Calculated properties

Compound	Space group	System	Method	Remark	log10 of the vacancy concentration per host atom required to trap 50% of the I at 100 °C	log10 of the vacancy concentration per host atom required to trap 50% of the I at 400 °C	log10 of the vacancy concentration per host atom required to trap 50% of the I at 800 °C
AlTiN2	I41/amd	iodine trapped by the nitrogen vacancy	PBEsol on rescaled r²SCAN geometries	not checked against measurements; the small cell strains the interstitial, raising its energy; the small cell strains the trapped impurity, raising its energy	-75.1	-41.4	-25.8